Calculated properties

r2SCAN gives monoclinic TcCa2N3 [C2/c, No. 15] an elongation of the equilibrium shape of 1.19, a flatness of the equilibrium shape of 1.32, a share of the equilibrium shape on its main form of face of 20 %, a mean surface energy of the equilibrium shape of 0.909 J/m², a formation energy of a 5 nm particle of -0.784 eV per atom and a sphericity of the equilibrium shape of 0.90. r2SCAN+rVV10 predicts that rhombohedral InY3O6 [R-3, No. 148] has an elongation of the equilibrium shape of 1, a flatness of the equilibrium shape of 1.05, a share of the equilibrium shape on its main form of face of 33 %, a mean surface energy of the equilibrium shape of 1.53 J/m², a formation energy of a 5 nm particle of -3.232 eV per atom and a sphericity of the equilibrium shape of 0.93. r2SCAN+rVV10 predicts that tetragonal SnCdSb2 [I-42d, No. 122] has an elongation of the equilibrium shape of 1.01, a flatness of the equilibrium shape of 1, a share of the equilibrium shape on its main form of face of 30 %, a mean surface energy of the equilibrium shape of 0.58 J/m², a formation energy of a 5 nm particle of 0.099 eV per atom and a sphericity of the equilibrium shape of 0.97. r2SCAN gives orthorhombic SnGeO4 [Cmmm, No. 65] an elongation of the equilibrium shape of 1.17, a flatness of the equilibrium shape of 1.03, a share of the equilibrium shape on its main form of face of 19 %, a mean surface energy of the equilibrium shape of 1.42 J/m², a formation energy of a 5 nm particle of -1.675 eV per atom and a sphericity of the equilibrium shape of 0.96. r2SCAN gives orthorhombic WCrO4 [Cmmm, No. 65] an elongation of the equilibrium shape of 1.3, a flatness of the equilibrium shape of 1.08, a share of the equilibrium shape on its main form of face of 42 %, a mean surface energy of the equilibrium shape of 1.152 J/m², a formation energy of a 5 nm particle of -2.207 eV per atom and a sphericity of the equilibrium shape of 0.91. r2SCAN+rVV10 gives cubic BiSc3O [Pm-3m, No. 221] an elongation of the equilibrium shape of 1, a flatness of the equilibrium shape of 1, a share of the equilibrium shape on its main form of face of 36 %, a mean surface energy of the equilibrium shape of 0.83 J/m², a formation energy of a 5 nm particle of -1.360 eV per atom and a sphericity of the equilibrium shape of 0.96. r2SCAN predicts that orthorhombic V2TiB4 [Immm, No. 71] has an elongation of the equilibrium shape of 1.07, a flatness of the equilibrium shape of 1.02, a share of the equilibrium shape on its main form of face of 50 %, a mean surface energy of the equilibrium shape of 3.56 J/m², a formation energy of a 5 nm particle of -0.730 eV per atom and a sphericity of the equilibrium shape of 0.94. r2SCAN gives Sc4SbTe4 [C2/m] an elongation of the equilibrium shape of 1.04, a flatness of the equilibrium shape of 1.283, a share of the equilibrium shape on its main form of face of 51 %, a mean surface energy of the equilibrium shape of 0.40 J/m², a formation energy of a 5 nm particle of -1.270 eV per atom and a sphericity of the equilibrium shape of 0.84.